Simulation summary

Task: estimate the r²SCAN result for InCu2SnBi in C2/m.
Answer: average first-shell bond length around the Cu site 2.751 angstrom